In-Ga-Zn oxide (amorphous, 2:1:1 metal atomic ratio), Ga atom (bonded to 4 O; 3.57 Å from the defect) at an O vacancy with one H 2.9 Å away (charge -1; as H on metal; the missing O was bonded to 2 In, 1 Ga and 1 Zn; the metals nearest to the vacant site are Ga at 1.6 Å, In at 1.9 Å, Zn at 2.3 Å, In at 2.3 Å and Zn at 3.0 Å) by LAK on r²SCAN geometries (remark: such values missed their lab check; a learned potential made the glass; it may ionize in a larger cell; metals trap two of the electrons, and in HSE06 such forms are almost never as stable as charge +1) => quadrupole coupling C_Q of ⁷¹Ga -23.1 MHz
Ga-Zn-O in the amorphous phase (Ga:Zn at. ratio 2:1), Ga atom (bonded to 5 O; 4.00 Å from the defect) at an O vacancy holding one H (charge +1; as H on metal; the missing O was bonded to 3 Ga; nearest metals Ga at 1.6 Å, Ga at 2.7 Å, Ga at 3.2 Å, Ga at 3.4 Å and Zn at 3.4 Å) by HSE06 on r²SCAN geometries (remark: such values missed their lab check; a learned potential made the glass; the sign means little, as η is near 1) => quadrupole coupling C_Q of ⁷¹Ga -5.0 MHz
In-Ga-Zn oxide (amorphous, 1:4:1 metal atomic ratio), Ga atom (bonded to 4 O at 1.82 to 1.86 Å) (the 2nd highest in coupling of 3 such), pristine structure from quench run 3 by r²SCAN (remark: such values missed their lab check; a learned potential made the glass) => quadrupole coupling C_Q of ⁷¹Ga 16.2 MHz, field-gradient asymmetry η 0.83
Ga-Zn-O in the amorphous phase (Ga:Zn at. ratio 5:1), Ga atom (neighbours O at 1.85, 1.88, 1.90 and 1.94 Å; nearest metal Ga at 2.87 Å; 3.09 Å from the defect) at interstitial H (charge +1; as a hydroxyl; nearest metals Ga at 2.4 Å, Zn at 2.5 Å, Ga at 3.0 Å, Ga at 3.1 Å and Ga at 3.2 Å) by LAK on r²SCAN geometries (remark: such values missed their lab check; a learned potential made the glass) => quadrupole coupling C_Q of ⁷¹Ga 33.1 MHz, field-gradient asymmetry η 0.13
In-Ga-O in the amorphous phase (In:Ga at. ratio 1:2), Ga atom (bonded to 5 O; 3.33 Å from the defect) (the lower in coupling of 2 such) at interstitial H (charge +1; as a hydroxyl; nearest metals Ga at 2.3 Å, Ga at 2.5 Å, Ga at 2.6 Å, In at 2.8 Å and In at 2.9 Å) by r²SCAN (remark: such values missed their lab check; a learned potential made the glass) => quadrupole coupling C_Q of ⁷¹Ga -12.8 MHz, field-gradient asymmetry η 0.42
In-Ga-O in the amorphous phase (In:Ga at. ratio 1:5), Ga atom (bonded to 4 O; 3.89 Å from the defect) at an O vacancy holding one H (charge -1; as H on metal; the missing O was bonded to 3 Ga; nearest metals Ga at 1.9 Å, Ga at 2.1 Å, Ga at 2.2 Å, Ga at 3.2 Å and Ga at 3.3 Å) by HSE06 on r²SCAN geometries (remark: such values missed their lab check; a learned potential made the glass; metals trap two of the electrons, and in HSE06 such forms are almost never as stable as charge +1) => quadrupole coupling C_Q of ⁷¹Ga -17.0 MHz
In-Ga-Zn oxide (amorphous, 2:3:1 metal atomic ratio), Ga atom (bonded to 4 O; to 5 O without the defect; 2.49 Å from the defect) at an O vacancy holding two H (charge 0; as two H on metals; the missing O was bonded to 2 In and 2 Ga; nearest metals Ga at 2.2 Å, In at 2.3 Å, In at 2.4 Å, Ga at 2.5 Å and In at 3.4 Å) by HSE06 on r²SCAN geometries (remark: such values missed their lab check; a learned potential made the glass; the sign means little, as η is near 1) => quadrupole coupling C_Q of ⁷¹Ga -14.9 MHz
Ga-Zn-O in the amorphous phase (Ga:Zn at. ratio 1:2), Ga atom (bonded to 4 O at 1.83 to 1.86 Å) (the highest in coupling of 3 such), pristine structure from quench run 4 by HSE06 on r²SCAN geometries (remark: such values missed their lab check; a learned potential made the glass) => quadrupole coupling C_Q of ⁷¹Ga 18.9 MHz